Computed values

compound & symmetry & system & functional & remark & result \\
\hline
BiN₉ & P-1 & substitutional oxygen impurity at the nitrogen site (ON) (site 1 of 9), 1 of 36 replaced & r²SCAN+D3(BJ)-ATM & - & calculated largest spacing between adjacent energy levels near the Fermi level 2.142 eV; calculated occupied-unoccupied gap 0.000 eV \\
(001)-oriented ZrTi₄ surface & I4/m & film thickness 8.3 Å & EAM (force field) & - & surface energy per unit area 1.45 J/m2 \\
LiO₂Cl & - & substitutional bromine impurity at the chlorine site (BrCl) in a sheet, 1 of 8 replaced & HSE06 & doubtful & CBM depth below vacuum 1.34 eV \\
AgGa₂Se₄ & P-42m & neutral oxygen interstitial (Oᵢ), 28-atom simulation cell & vdW-DF3-opt2 & - & density of electronic states g(E) within roughly 0.4 eV on either side of the Fermi level 0.305 states/eV per atom \\
(100)-oriented NaAg₄Cl₅ surface & I4/mmm & film thickness 5.8 Å & HSE06 & doubtful: the cells may differ in a second way, such as a distortion that only some of them made, so their differences needn't come from the stated change & CBM depth below vacuum 3.61 eV \\
NbPd2Al3 & P4/mmm & (101) surface, 14.1 Å film & r²SCAN+SOC & - & density of electronic states g(E) within roughly 0.2 eV on either side of the Fermi level 0.373 states/eV per atom \\
RhPtNiAl₃ & P4mm & substitutional gallium impurity at the aluminum site (GaAl) (next to 6 Al, 4 Pt and 4 Rh), 1 of 12 replaced & r²SCAN+rVV10 & - & density of electronic states g(E) within roughly 0.4 eV on either side of the Fermi level 0.364 states/eV per atom \\
Ti₅Pt & P2/m & - & r²SCAN & - & θD^el 324.4 K \\
(100)-oriented MgCu₂SiSe₄ surface & I-42m & film thickness 14.2 Å & HSE06 & - & calculated lowest direct band-gap energy E_dir 1.939 eV \\
Sr₃HfFeRuO₉ & P3m1 & - & SCAN+rVV10 & doubtful: it includes the strain energy of another functional's geometry & enthalpy of formation -2.76 eV atom⁻¹ \\
(10-10)-oriented Rb₂LiRhBr₆ surface & P-3m1 & film thickness 6.3 Å & r²SCAN & - & ionization energy 5.52 eV \\
(110)-oriented BeCd₂O₃ surface & Cmc2₁ & film thickness 5.0 Å & r²SCAN & - & CBM depth below vacuum 4.07 eV \\
(001)-oriented FeAl₃ surface & P4₂/mnm & film thickness 15.7 Å & r²SCAN & - & CBM depth below vacuum 3.80 eV \\
ScNi₂ & Fd-3m & - & r²SCAN & - & density of electronic states g(E) within roughly 0.4 eV on either side of the Fermi level 0.768 states/eV per atom \\
(010)-oriented Y₂PtSi surface & Amm2 & film thickness 9.9 Å & r²SCAN & - & surface energy per unit area 1.47 J/m2 \\
Ruddlesden-Popper Ba₂ZrO₄ & I4/mmm & substitutional hafnium impurity at the barium site (HfBa), 1 of 10 replaced & HSE06 & doubtful: the moment doesn't fit the electron count, so bands are partly filled on this k-mesh & calculated largest spacing between adjacent energy levels near the Fermi level 4.603 eV; calculated occupied-unoccupied gap 0.000 eV; total magnetization of the cell 1.5 μ_B; largest atomic spin magnetic moment 0.125 μ_B \\